DFT results

* Ba₂HfPbO₆ [#123], -1.2% uniaxial strain parallel to [001]: r2SCAN mean transverse strain 0.269 %